C$_{8}$H$_{20}$N$_{6}$O$_{4}$S$_{2}$ in P$\bar{1}$ / r²SCAN with spin–orbit coupling / VB spin splitting 0.00 meV / valence-band spin-splitting constant 0.00 eV Å / conduction-band spin splitting 0.00 meV / SOC-induced spin-splitting parameter α (conduction band) 0.00 eV Å